First-principles data

ZrIrSi, (100) slab, thickness of about 13 Å, with substitution of the outermost Si by Sn | GGA-PBEsol | work function Φ: 4.44 eV
(001) monoclinic La₃Pt₄Ge₂ surface in C2/m, monoclinic, film thickness 16.5 Å | BLYP | work function Φ: 2.99 eV
(001) tetragonal LaPd₄Sn₂ surface in P4₂/mnm, tetragonal, film thickness 10.6 Å | r²SCAN | work function Φ: 4.05 eV
(001) tetragonal MoSn₂O₆ surface in P4₂/mnm, tetragonal, film thickness 4.9 Å | GGA-PBEsol (remark: doubtful) | work function Φ: 5.13 eV
HfAuAg, (110) slab, ~8 Å thick | HSE | work function Φ: 4.44 eV
(100) tetragonal Y₄ScSb₅ surface in I4/m, tetragonal, film thickness 19.1 Å | HSE (remark: doubtful) | work function Φ: 4.18 eV
(101) tetragonal Pd₂Al surface in I4/mmm, tetragonal, film thickness 14.1 Å | HISS | work function Φ: 4.32 eV
La2Rh2Zn in C2/c, (001) surface, 7.7 Å film | r2SCAN+D3(BJ) | work function Φ: 3.43 eV
Y₂Ni₂Sn, (010) slab, thickness of about 11 Å, with substitution of the outermost Ni by Pt | HISS | work function Φ: 3.94 eV
(101) tetragonal VCr₄Al surface in P4/mmm, tetragonal, film thickness 8.2 Å | GGA-PBEsol | work function Φ: 4.07 eV
(100) orthorhombic InAu₂Sb surface in Pmmn, orthorhombic, film thickness 4.3 Å | r²SCAN | work function Φ: 4.42 eV
(110) monoclinic Ti₈Ir₂Ga surface in C2/m, monoclinic, film thickness 8.2 Å | HSE | work function Φ: 3.46 eV
(110) cubic TiMnFePt surface in F4̄3m, cubic, film thickness 8.5 Å | GGA-PBEsol (remark: doubtful) | work function Φ: 4.62 eV
(110) tetragonal V₄W₃Cr surface in P4/mmm, tetragonal, film thickness 4.3 Å | WC | work function Φ: 4.42 eV
Co2Ni3Cu in P-3m1, (0001) surface, 12.1 Å film | SOGGA | work function Φ: 4.98 eV
(112̄0) rhombohedral Ti₃NbC₂N₂ surface in R3m, rhombohedral, film thickness 7.6 Å | HSE | work function Φ: 3.36 eV